First-principles data

r2SCAN meta-GGA gives rutile-type zirconium dioxide a maximum eigenvalue of the hole effective-mass tensor of 2.08 m_0, an energy separation to the next band at the valence band maximum of 0.55 eV, a minimum CB to CB+1 separation ΔE_min around the CBM of 0.00 eV and a minimum VB1–VB2 splitting over states near the VBM of 0.53 eV.

r2SCAN meta-GGA predicts that Li4Ca3Si2N6 in C2/m has a maximum eigenvalue of the hole effective-mass tensor of 4.57 m_0, an energy separation to the next band at the valence band maximum of 0.90 eV, a minimum CB to CB+1 separation ΔE_min around the CBM of 1.09 eV, a minimum VB1–VB2 splitting over states near the VBM of 0.21 eV, an energy of the lowest opposite-spin conduction state above the conduction band minimum of 0.00 eV and a splitting between the spin-up and spin-down valence band maxima of 0.00 eV.